DFT-PBEsol run on ScVO4 [P2/c], (010) surface, 5.2 Å film finished: ionization energy = 7.8 eV
DFT-PBEsol run on TiIr3 [P63/mmc], (10-11) surface, 9.6 Å film finished: density of states within about 0.2 eV of the Fermi level = 0.806 states/eV per atom
DFT (r2SCAN) run on CaMg₆Cu₆ [C2/m], substitutional zinc impurity at the copper site (Zn_Cu) (site 2 of 2), substitution level 1/12 finished: density of states within about 0.4 eV of the Fermi level = 0.381 states/eV per atom
r2SCAN+SOC run on Ba₂Au₂SnAs [P6̄m2], substitutional gallium impurity at the arsenic site (Ga_As), substitution level 1/4 (remark: doubtful: it includes the strain energy of another functional's geometry) finished: substitution energy = 1.2 eV
DFT-PBEsol run on GaAl₂PSb₂ [P3m1] finished: computed gap between filled and empty levels = 0.000 eV
optB88-vdW run on LiNbO3-type lithium metatantalate, substitutional boron impurity at the lithium site (B_Li), substitution level 1/8 (remark: doubtful: it includes the strain energy of another functional's geometry) finished: substitution energy = 4.1 eV
DFT (r2SCAN) run on Ti₂SiAsTe₂, neutral arsenic antisite on the titanium site (As_Ti) in a sheet, 24-site supercell (remark: doubtful) finished: work function = 4.7 eV
rVV10 run on platinum sesquisulfide (Pt₂S₃) [R3̄m], substitutional rhodium impurity at the platinum site (Rh_Pt) (3-fold site), substitution level 1/12 finished: density of states within about 0.4 eV of the Fermi level = 0.277 states/eV per atom